Computed values

Compound  Symmetry  Case  Method  Minimum N-Cu distance [Å]
cubic Cu  Fm-3m, no. 225  pair of substitutional ruthenium (replacing copper) and interstitial nitrogen atoms, 108-site supercell, pair separation 3.12 Å, 3 common host neighbors, N coordinated by 6 Cu  r²SCAN  1.91